Computed values

DFT (r2SCAN) gives CuH6Sr2 (Fm-3m) a maximum local magnetic moment of 0.25 μ_B, a magnetization of 0.00 T, a magnitude of the spin polarisation of the Fermi-level density of states of 0.0 % and an E(lowest non-FM order) − E(FM) of -7 meV per magnetic atom.
DFT (r2SCAN) predicts that LuPaO4 (P4/mmm) has a cell volume per atom of 12.6 Å³/atom.
r2SCAN+U predicts that Cl8CoLi5 (Immm) has a cell volume per atom of 19.0 Å³/atom.
DFT (PBE) predicts that Yb2NiSi (R3m) has a cell volume per atom of 24.7 Å³/atom.
DFT (r2SCAN) predicts that Li3YSb2 (P-3m1) (no spin) has a cell volume per atom of 21.3 Å³/atom.
DFT (r2SCAN) gives CaSbZn (P-6m2) a formation energy of -0.74 eV/atom.
DFT (r2SCAN) gives AsMn2NaO6 (R3) (element: Na) an energy relative to competing phases after complete removal of sodium of 78 meV/atom.
DFT (r2SCAN) predicts that Be2N2Zn (I-4m2) has a cell volume per atom of 9.2 Å³/atom.
r2SCAN linear response predicts that FeO2Tl (Ima2) has a spin-wave bandwidth (linear response) of 168 meV, a θCW (linear response) of -1402 K and a spin-wave velocity (linear response) of 53.3 km/s.
r2SCAN+rVV10 predicts that CrThRuO6 (P-31c) has a formation energy of -2.51 eV/atom.
PBE+U linear response gives MnV3O6 (P1) (transition: Curie) a θCW (linear response) of -110 K and a spin-wave bandwidth (linear response) of 136 meV.
r2SCAN+D4 gives P8S19 (P1) a magnetic moment per atom of 0.00 μB per atom.